[r²SCAN+rVV10] a free-standing (001) film of 7 cation layers cut from tetragonal (P42/nmc) Hf0.5Zr0.5O2, indexed on a 3.6 × 3.6 × 5.2 Å cell, Hf and Zr in alternate planes, bare (remark: not checked against measurements): mean effective coordination number CN_eff for cation plane 1 from the top surface and its counterpart from the bottom surface = 4.7, mean effective coordination number CN_eff for cation plane 2 from the top surface and its counterpart from the bottom surface = 5.8, mean effective coordination number CN_eff for cation plane 3 from the top surface and its counterpart from the bottom surface = 6.3, mean effective coordination number CN_eff for cation plane 4 from the top surface and its counterpart from the bottom surface = 6.5
[r²SCAN+rVV10] polar o-phase (Pca21) HfO2 (110) film with 12 layers of metal ions and vacuum on both sides, without surface passivation, polar axis along [001] (remark: not checked against measurements): mean effective coordination number CN_eff for cation plane 1 from the top surface and its counterpart from the bottom surface = 5.3, mean effective coordination number CN_eff for cation plane 2 from the top surface and its counterpart from the bottom surface = 6.7, mean effective coordination number CN_eff for cation plane 3 from the top surface and its counterpart from the bottom surface = 6.9, mean effective coordination number CN_eff for cation plane 4 from the top surface and its counterpart from the bottom surface = 6.8, mean effective coordination number CN_eff for cation plane 5 from the top surface and its counterpart from the bottom surface = 6.8, mean effective coordination number CN_eff for cation plane 6 from the top surface and its counterpart from the bottom surface = 6.8
[r²SCAN+rVV10] a free-standing (100) film of 8 cation layers cut from tetragonal (P42/nmc) ZrO2, indexed on a 3.6 × 3.6 × 5.2 Å cell, at +1.5% biaxial strain, bare (remark: not checked against measurements; it may have no barrier to the lower form; only metastable): mean effective coordination number CN_eff for cation plane 1 from the top surface and its counterpart from the bottom surface = 5.2, mean effective coordination number CN_eff for cation plane 2 from the top surface and its counterpart from the bottom surface = 6.2, mean effective coordination number CN_eff for cation plane 3 from the top surface and its counterpart from the bottom surface = 6.65, mean effective coordination number CN_eff for cation plane 4 from the top surface and its counterpart from the bottom surface = 6.3